DFT results

Formula & Case & Method & Remark & Activation barrier [eV] & Reverse barrier (from the adsorbed products) [eV] & Overall barrier (largest rise from any state to a later one, desorption included) [eV] \\
\hline
α-cristobalite SiO2(101) with 4.9 single silanols per nm² & reaction O-Mo(NtBu)2(NMe2)* → O-MoH(NtBu)2* + MeN=CH2 (β-hydride elimination; following O-H* + Mo(NtBu)2(NMe2)2 → O-Mo(NtBu)2(NMe2)* + HNMe2; the grafted Mo is bonded to one O of the surface), 1.63 nm² cell & r²SCAN+rVV10 & not checked against measurements & 2.22 & 0.52 & 2.35 \\